Simulation summary

Within r2SCAN+rVV10, Fm-3m Ar(110) on P3121 GeO2(10-10) is found to have a shortest distance across of 3.33 Å and an interface dipole of -0.0980 eV. Within r2SCAN+rVV10, a film of NbP(001) on K2PtCl4(001) is found to have a shortest distance across of 2.42 Å and an interface dipole of 2.67 eV. a film of TiN(100) on Zn2V2O7(021) was studied in r2SCAN+rVV10, where its shortest distance across equals 1.88 Å and its interface dipole equals -2.72 eV. Pm-3m NiAl(110) on P63/mmc CaIn2P2(10-10) was studied in r2SCAN+rVV10, where its shortest distance across equals 2.64 Å and its interface dipole equals 1.24 eV. a film of NbSe2(0001) on Cu2SnS3(010) was studied in r2SCAN+rVV10, where its shortest distance across equals 2.85 Å and its interface dipole equals 0.678 eV. P-62m Pd2Si(11-21) on Pnma GdScO3(110) was studied in r2SCAN+rVV10, where its shortest distance across equals 1.66 Å and its interface dipole equals 2.54 eV. a film of Ag(100) on hexagonal CdS(10-10) was studied in r2SCAN+rVV10, where its shortest distance across equals 2.60 Å and its interface dipole equals -0.757 eV. Within r2SCAN+rVV10, a film of TiGe2(010) on LaNi2(111) is found to have a shortest distance across of 2.35 Å and a contact potential of 1.24 eV. a film of bcc W(110) on BaSnO3(100) was studied in r2SCAN+rVV10, where its shortest distance across equals 1.80 Å and its interface dipole equals 1.09 eV. a film of BaAg2(011) on MnF2(101) was studied in r2SCAN+rVV10, where its shortest distance across equals 2.64 Å and its interface dipole equals -0.994 eV. a film of Ti3Se4(10-10) on AlGaAs2(100) [zincblende (110)] was studied in r2SCAN+rVV10, where its shortest distance across equals 2.50 Å and its interface dipole equals -0.955 eV. a film of Cu2CdSnTe4(001) on Zn2SnO4(001) [spinel (100)] was studied in r2SCAN+rVV10, where its shortest distance across equals 1.90 Å.